Computed values

Si(100)-(2×1), with one H on each dimer atom, etch step H(g) → H (on the site's neighbour Si), with the surface's Si-Si parted (the first reaction of H• near the Sn-Si back bond of (*Si)2(*SiH)SnH; Sn in place of the reacting Si atom), 1.18 nm² cell
functional: r2SCAN+rVV10
zero-point correction to the reaction energy (from the separated reactants to the product): 0.18 eV